DFT results

## ordered Sn<sub>0.5</sub>Ge<sub>0.5</sub> in Pmma
PBE results
density of states within about 0.4 eV of the Fermi energy: 0.133 states/eV per atom

## Sn<sub>2</sub>Si<sub>2</sub>CGe<sub>3</sub> in Pmm2, Ga incorporated on the Sn sublattice (next to 2 C), 12.5% Ga
PBEsol results
remark: doubtful: the cell isn't fully relaxed
density of states within about 0.4 eV of the Fermi energy: 0.179 states/eV per atom

## NaTiO<sub>2</sub> in R3m, Pb incorporated on the Ti sublattice, 1 in 7
r²SCAN results
density of states within about 0.4 eV of the Fermi energy: 0.330 states/eV per atom

## B2 CoFe in Pm-3m, Cr incorporated on the Fe sublattice, 1 in 16
PBE results
remark: doubtful
density of states within about 0.4 eV of the Fermi energy: 0.666 states/eV per atom

## hexagonal WVS4 in P-6m2, hexagonal, Sb-for-S substitution (Sb_S) (next to 3 W), 1 in every 16 substituted
PBE+D3(BJ) results
density of states within about 0.4 eV of the Fermi energy: 0.488 states/eV per atom
spin polarization near E<sub>F</sub>: -13.29 %
net spin magnetization integrated over the cell: 2.141 μB
maximum local spin moment: 0.585 μB

## Co in Fd-3m, Ag substituting for Co (16-fold site), 1 in 24
PBEsol results
density of states within about 0.4 eV of the Fermi energy: 1.229 states/eV per atom
spin polarization near E<sub>F</sub>: -66.13 %
net spin magnetization integrated over the cell: 39.01 μB
maximum local spin moment: 1.774 μB

## Li5ScN2Te in P4/mmm, Ge substituting for Sc, 1 in 4
LDA results
remark: doubtful
density of states within about 0.4 eV of the Fermi energy: 0.106 states/eV per atom

## Ti<sub>2</sub>Cu in I4/mmm, Hf incorporated on the Ti sublattice, 1 in 18
optB88-vdW results
density of states within about 0.4 eV of the Fermi energy: 0.837 states/eV per atom